## Na3Hg2In3Te8 [P-4]
evGW0@r²SCAN results
theoretical smallest direct gap: 1.473 eV

## Mg2Be3S2Se3 [R3m]
BEEF-vdW results
hole mass (harmonic mean over directions): 0.680 m_e

## ordered PbGeP0.5As1.5 [C2]
DFT (PBEsol) results
lowest optical phonon at the zone centre (negative if imaginary): 18.80 cm⁻¹

## ordered CdBeS1.5Se0.5 [Amm2], 7.5 GPa
r2SCAN meta-GGA results
lowest optical phonon at the zone centre (negative if imaginary): 41.58 cm⁻¹
mean electronic relative permittivity: 5.678
long-wavelength refractive index (mean over directions): 2.383

## Sr4MgSe5 [R-3m]
DFT (PBEsol) results
long-wavelength refractive index (mean over directions): 2.395
birefringence (extraordinary less ordinary index): 0.001

## RhClBr2 [C2/m]
SCAN+rVV10 results
hole mass (harmonic mean over directions): 2.312 m_e

## ScZr4TiSi4 [P4/m]
rev-vdW-DF2 results
density of states within about 0.2 eV of the Fermi level: 0.969 states/eV per atom

## Ba4N2HBr [R-3m], -1.5% biaxial strain in the (0001) plane
DFT (PBEsol) results
lowest optical phonon at the zone centre (negative if imaginary): 22.81 cm⁻¹